DFT results

PBEsol on HSE06 geometries run on monoclinic hafnium dioxide, defect pair of Sn on the Hf site and Ca on the Hf site (SnHf–CaHf), charge -1, spin 1/2, about C1 symmetry, nucleus: Ca with 7 O at 2.19 to 2.44 Å, part of the defect, 2.44 Å from the atom with the most spin (remark: this charge is never the stable one) finished: eQV_zz/h for ⁴³Ca = -4.19 MHz, site spin magnetisation (Voronoi-cell integration) = 0.011 electrons
HSE06 run on wurtzite GaN [P63mc], Ca on Ga's site next to In on Ga's site, charge 0, spin 1/2, about C1 symmetry, nucleus: Ca with 4 N at 2.20 to 2.26 Å, part of the defect, 2.26 Å from the atom with the most spin finished: eQV_zz/h for ⁴³Ca = -3.73 MHz, η_EFG = 0.46, site spin magnetisation (Voronoi-cell integration) = 0.042 electrons, integrated s spin density inside the atomic PAW sphere = 0.003 electrons, p contribution to the site's PAW-sphere spin magnetisation = 0.012 electrons, atomic d spin population ρd (PAW sphere) = 0.027 electrons
HSE06 run on α-aluminium oxide [R-3c], defect pair of Zr on the Al site and Ca on the Al site (ZrAl–CaAl), charge +1, spin 1/2, about C1 symmetry, nucleus: Ca with 6 O at 2.06 to 2.40 Å, part of the defect, 4.08 Å from the atom with the most spin finished: eQV_zz/h for ⁴³Ca = -5.86 MHz, η_EFG = 0.54, site spin magnetisation (Voronoi-cell integration) = 0.015 electrons, integrated s spin density inside the atomic PAW sphere = 0.004 electrons, p contribution to the site's PAW-sphere spin magnetisation = 0.006 electrons, atomic d spin population ρd (PAW sphere) = 0.009 electrons
PBEsol on HSE06 geometries run on wurtzite aluminium nitride, defect pair of Hf on the Al site and Ca on the Al site (HfAl–CaAl), charge -1, spin 1/2, about C1 symmetry, nucleus: Ca with 4 N at 2.19 to 2.24 Å, part of the defect, 3.11 Å from the atom with the most spin finished: eQV_zz/h for ⁴³Ca = 1.35 MHz, site spin magnetisation (Voronoi-cell integration) = 0.052 electrons